Calculations on the reaction N-H* + Hf(NEtMe)4 → N-Hf(NEtMe)3* + HNEtMe (first ligand exchange) on β-Si<sub>3</sub>N<sub>4</sub>(0001) substrate with reactive-site densities of 6.0 NH<sub>2</sub>/nm² and 6.0 NH/nm² (1.50 nm² cell) with transition-state theory on ωB97M-V//r2SCAN+rVV10 (remark: r2SCAN+rVV10 missed its lab check on barriers) yield a common logarithm of the rate constant in s⁻¹ for the adsorbed reactant to cross the barrier at 100 °C of 0.8, a common logarithm of the rate constant in s⁻¹ for the adsorbed reactant to cross the barrier at 200 °C of 3.2, a common logarithm of the rate constant in s⁻¹ for the adsorbed reactant to cross the barrier at 300 °C of 4.7 and a common logarithm of the rate constant in s⁻¹ for the adsorbed reactant to cross the barrier at 400 °C of 5.8.
Calculations on the etch step (*Si)2(*SiH)GeF + HF(g) + H2O(g) → (*Si)2GeF2 + *SiH2 + H2O(g) (HF breaking the Ge-Si dimer bond, with H2O as the proton's relay; Ge in place of the reacting Si atom) on Si(100) 2×1 with both atoms of every dimer bearing one H (1.18 nm² cell) with transition-state theory on ωB97M-V//r2SCAN+rVV10 (remark: r2SCAN+rVV10 missed its lab check on barriers) yield a lg(k/s⁻¹) at 25 °C, reactant already adsorbed of -15.6, a lg(k/s⁻¹) at 250 °C, reactant already adsorbed of -3.9 and a lg(k/s⁻¹) at 600 °C, reactant already adsorbed of 2.3.
Calculations on the reaction O-H* + ZrCl4 → O-ZrCl3* + HCl (first ligand exchange) on alpha-cristobalite SiO<sub>2</sub> (101) surface, single silanol coverage 4.9 /nm² (1.63 nm² cell) with transition-state theory on ωB97M-V//r2SCAN+rVV10 (remark: r2SCAN+rVV10 missed its lab check on barriers; a lower path may exist; the saddle may be that of another motion) yield a common logarithm of the rate constant in s⁻¹ for the adsorbed reactant to cross the barrier at 100 °C of 6.4, a common logarithm of the rate constant in s⁻¹ for the adsorbed reactant to cross the barrier at 200 °C of 8.0, a common logarithm of the rate constant in s⁻¹ for the adsorbed reactant to cross the barrier at 300 °C of 9.1 and a common logarithm of the rate constant in s⁻¹ for the adsorbed reactant to cross the barrier at 400 °C of 9.8.
Calculations on the reaction H* + H* → H2(g) (recombinative desorption) at the two atoms of one dimer (Si-H and Si-H) on otherwise clean Si(001)-(2×1) with one Ga substituent in the nearest equivalent top site unbonded to the site (2.36 nm² cell) with transition-state theory on r2SCAN+rVV10 (remark: this method missed its lab check on barriers) yield a log10 of k in 1/s for the activated step at a temperature of 400 °C of -5.2, a log10 of k in 1/s for the activated step at a temperature of 600 °C of -0.9, a log10 of k in 1/s for the activated step at a temperature of 800 °C of 1.8 and a log10 of k in 1/s for the activated step at a temperature of 1000 °C of 3.6.
Calculations on the reaction O-SiH2(NEt2)* + H2O → O-SiH2(OH)* + HNEt2 (co-reactant's ligand exchange; following O-H* + SiH2(NEt2)2 → O-SiH2(NEt2)* + HNEt2; the grafted Si is bonded to one O of the surface) on OH-covered a-InGaZnO<sub>4</sub> with 6.9 OH nm⁻² (1.16 nm² cell) with transition-state theory on rev-vdW-DF2//r2SCAN+rVV10 (remark: r2SCAN+rVV10 missed its lab check on barriers; a lower path may exist; one patch of a glass that a learned potential made) yield a common logarithm of the rate constant in s⁻¹ for the adsorbed reactant to cross the barrier at 300 °C of 5.4 and a common logarithm of the rate constant in s⁻¹ for the adsorbed reactant to cross the barrier at 400 °C of 6.3.
Calculations on the reaction SiH4(g) → SiH3* + H* (dissociative adsorption) at the two atoms of one dimer (bare Si and bare Si) on clean Si<sub>0.75</sub>Ge<sub>0.25</sub>(001)-(2×1), coherently strained to the Si lattice constant (−1.0%) (2.36 nm² cell) with transition-state theory on rev-vdW-DF2//r2SCAN+rVV10 (remark: r2SCAN+rVV10 missed its lab check on barriers; one random arrangement of the alloy) yield a common logarithm of the rate constant in s⁻¹ for the adsorbed reactant to cross the barrier at 800 °C of 10.0 and a common logarithm of the rate constant in s⁻¹ for the adsorbed reactant to cross the barrier at 1000 °C of 10.3.
Calculations on the reaction CH3* + H* → CH4(g) (recombinative desorption) at two neighbouring rebonded atoms at a step's foot (Ge-CH3 and Ge-H) on Si(001)-(2×1):Cl surface with SB steps of the rebonded type, bare only at the reaction site (4.73 nm² cell) with transition-state theory on r2SCAN+rVV10 (remark: this method missed its lab check on barriers; a state with two lone dangling bonds may have a lower, spin-polarized form) yield a log10 of k in 1/s for the activated step at a temperature of 400 °C of -4.4, a log10 of k in 1/s for the activated step at a temperature of 600 °C of -0.3, a log10 of k in 1/s for the activated step at a temperature of 800 °C of 2.2 and a log10 of k in 1/s for the activated step at a temperature of 1000 °C of 3.9.
With transition-state theory on RPBE//r2SCAN+rVV10, we obtain for the etch step *IrCl2 + *Cl → IrCl3(g) (the Ir is an adatom, and takes Cl from the terrace) on Ir(111) with 3.9 Cl per nm² on its terrace (1.02 nm² cell) (remark: not checked against measurements; the products lie above the transition state) a log10 of the rate constant of the barrier-crossing step at 25 °C, with k in s⁻¹ of 1.4, a log10 of the rate constant of the barrier-crossing step at 250 °C, with k in s⁻¹ of 6.0 and a log10 of the rate constant of the barrier-crossing step at 600 °C, with k in s⁻¹ of 8.4.